- gas-phase dissociative electron attachment e⁻ + SnCl2(OMe2) → SnCl2⁻ + Me2O: r2SCAN-D4//ωB97X-D3(BJ) (remark: not checked against measurements) thermochemical threshold at 0 K -0.91 eV
- the gas-phase dissociative electron attachment e⁻ + MoCl3Br2 → MoCl3Br⁻ + Br: ωB97M-V//ωB97X-D3(BJ) (remark: not checked against measurements; unsure, as CCSD(T) disagrees) thermochemical threshold at 0 K -1.97 eV
- gas-phase dissociative ionization e⁻ + InMeI → InMe⁺ + I + 2 e⁻: r2SCAN-D4//ωB97X-D3(BJ) (remark: not checked against measurements) thermochemical threshold at 0 K 9.14 eV
- the gas-phase dissociative ionization e⁻ + WF6(NHMe2) → WF6⁺ + HNMe2 + 2 e⁻: PBE0-D3(BJ)//ωB97X-D3(BJ) (remark: not checked against measurements) thermochemical threshold at 0 K 14.32 eV
- electron ionization of gaseous RhCl(CO)2 with neutral loss of RhCl(CO) to leave CO⁺ and 2 free electrons: PBE0-D3(BJ)//ωB97X-D3(BJ) (remark: not checked against measurements; a ground state's spin is unsure) thermochemical threshold at 0 K 15.91 eV
- gas-phase EI fragmentation pathway GeOCl + e⁻ → GeCl + O⁺ + 2e⁻: r2SCAN-D4//ωB97X-D3(BJ) (remark: not checked against measurements) thermochemical threshold at 0 K 17.98 eV
- the gas-phase ion-pair formation e⁻ + Ga(EtCp)Me2 → GaMe2⁺ + EtCp⁻ + e⁻: PBE0-D3(BJ)//ωB97X-D3(BJ) (remark: not checked against measurements) thermochemical threshold at 0 K 7.15 eV
- dissociative attachment process e + WSCl2 → S + WCl2⁻ in the gas phase: B2GP-PLYP-D3(BJ)//ωB97X-D3(BJ) (remark: not checked against measurements; a ground state's spin is unsure) thermochemical threshold at 0 K 3.73 eV
- gas-phase dissociative ionization e⁻ + WF5(NEtMe) → WF5 + NEtMe⁺ (rearranged) + 2 e⁻: ωB97M-V//ωB97X-D3(BJ) (remark: not checked against measurements) thermochemical threshold at 0 K 8.14 eV
- gas-phase dissociative electron attachment e⁻ + Mo(NtBu)F2 → MoF2 + NtBu⁻: ωB97M-V//ωB97X-D3(BJ) (remark: not checked against measurements) thermochemical threshold at 0 K 4.50 eV
- gas-phase electron-impact dissociative ionization SiCl3(NiPr2) + e⁻ → NiPr2⁺ (rearranged) + SiCl3 + 2e⁻: B2GP-PLYP-D3(BJ)//ωB97X-D3(BJ) (remark: not checked against measurements) thermochemical threshold at 0 K 9.18 eV
- gas-phase EI fragmentation pathway GeCl2(PH3) + e⁻ → GeCl(PH3) + Cl⁺ + 2e⁻: CCSD(T)//ωB97X-D3(BJ) (remark: not checked against measurements) thermochemical threshold at 0 K 16.78 eV
- gas-phase dissociative electron attachment e⁻ + SnH(vinyl) → Sn(vinyl) + H⁻: ωB97M-V//ωB97X-D3(BJ) (remark: not checked against measurements) thermochemical threshold at 0 K 1.86 eV
- RhBr2⁺ + Cl + 2e⁻ channel in electron ionization of gaseous RhClBr2: ωB97M-V//ωB97X-D3(BJ) (remark: not checked against measurements; a ground state's spin is unsure) thermochemical threshold at 0 K 11.78 eV
- gas-phase ion-pair formation e⁻ + Et2S → CH3CH2SCH2⁺ + CH3⁻ + e⁻, parent molecule: diethyl sulfide: PBE0-D3(BJ)//ωB97X-D3(BJ) (remark: not checked against measurements) thermochemical threshold at 0 K 10.35 eV
- reaction MoBr(CO)(g) + e⁻ → Mo(CO)(g) + Br⁻(g): CCSD(T)//ωB97X-D3(BJ) (remark: not checked against measurements) thermochemical threshold at 0 K 0.97 eV
- gas-phase dissociative ionization e⁻ + MeOCH2CH2OMe → CH3OCH2CH2⁺ (rearranged) + OCH3 + 2 e⁻, parent molecule: 1,2-dimethoxyethane: PBE0-D3(BJ)//ωB97X-D3(BJ) thermochemical threshold at 0 K 9.37 eV
- gas-phase dissociative ionization e⁻ + SiMe(NEt2) → SiMe + NEt2⁺ (rearranged) + 2 e⁻: CCSD(T)//ωB97X-D3(BJ) (remark: not checked against measurements) thermochemical threshold at 0 K 9.16 eV
- gas-phase dissociative electron attachment e⁻ + ZrMeF2 → ZrMeF + F⁻: B2GP-PLYP-D3(BJ)//ωB97X-D3(BJ) (remark: not checked against measurements; a ground state's spin is unsure) thermochemical threshold at 0 K 3.63 eV
- gas-phase dissociative electron attachment e⁻ + imidazole → C3H3N2 (SMILES C1=CN=C[N]1) + H⁻: ωB97M-V//ωB97X-D3(BJ) (remark: not checked against measurements) thermochemical threshold at 0 K 3.31 eV
- gas-phase EI fragmentation pathway ReOCl2 + e⁻ → ReOCl + Cl⁺ + 2e⁻: r2SCAN-D4//ωB97X-D3(BJ) (remark: not checked against measurements) thermochemical threshold at 0 K 17.45 eV
- gas-phase dissociative electron attachment e⁻ + In(NEtMe)3 → In(NEtMe)2 + NEtMe⁻: PBE0-D3(BJ)//ωB97X-D3(BJ) (remark: not checked against measurements) thermochemical threshold at 0 K 1.65 eV
- gas-phase dissociative ionization e⁻ + PhEt → CH2Ph⁺ + CH3 + 2 e⁻, parent molecule: ethylbenzene: B2GP-PLYP-D3(BJ)//ωB97X-D3(BJ) (remark: this method's mean absolute error is over its lab check's limit) thermochemical threshold at 0 K 10.35 eV
- gas-phase ion-pair formation e⁻ + HfF4(NMe3) → HfF4⁻ + NMe3⁺ + e⁻: ωB97M-V//ωB97X-D3(BJ) (remark: not checked against measurements) thermochemical threshold at 0 K 8.59 eV
- Pd⁺ production in the gas phase through e⁻ + PdBr → Pd⁺ + Br + 2e⁻: ωB97M-V//ωB97X-D3(BJ) (remark: not checked against measurements; includes a large, rough spin-orbit shift) thermochemical threshold at 0 K 10.55 eV
- the gas-phase dissociative ionization e⁻ + GaMe(NEt2) → GaMe + NEt2⁺ (rearranged) + 2 e⁻: PBE0-D3(BJ)//ωB97X-D3(BJ) (remark: not checked against measurements) thermochemical threshold at 0 K 6.67 eV
- gas-phase dissociative ionization e⁻ + ZnEt(OH) → Zn(OH) + C2H5⁺ + 2 e⁻: B2GP-PLYP-D3(BJ)//ωB97X-D3(BJ) (remark: not checked against measurements) thermochemical threshold at 0 K 11.01 eV
- gas-phase dissociative electron attachment e⁻ + MoCpCl(CO)3 → MoCp(CO)3⁻ + Cl: B2GP-PLYP-D3(BJ)//ωB97X-D3(BJ) (remark: not checked against measurements) thermochemical threshold at 0 K 0.42 eV
- gas-phase dissociative electron attachment e⁻ + nOctSH → CH2CH2CH2CH2CH2CH2SH + C2H5⁻, parent molecule: 1-octanethiol: CCSD(T)//ωB97X-D3(BJ) (remark: not checked against measurements) thermochemical threshold at 0 K 3.97 eV
- I⁻ formation from gaseous CHBrI by electron-induced ion-pair dissociation, leaving CHBr⁺: ωB97M-V//ωB97X-D3(BJ) (remark: not checked against measurements) thermochemical threshold at 0 K 8.36 eV
- gas-phase dissociative electron attachment e⁻ + BMe2(OEt) → BMe(OEt) + CH3⁻: B2GP-PLYP-D3(BJ)//ωB97X-D3(BJ) (remark: not checked against measurements) thermochemical threshold at 0 K 4.31 eV
- the gas-phase dissociative ionization e⁻ + Ru(CO)(PMe3) → Ru(PMe3) + CO⁺ + 2 e⁻: B2GP-PLYP-D3(BJ)//ωB97X-D3(BJ) (remark: not checked against measurements; a ground state's spin is unsure; spin-contaminated) thermochemical threshold at 0 K 16.84 eV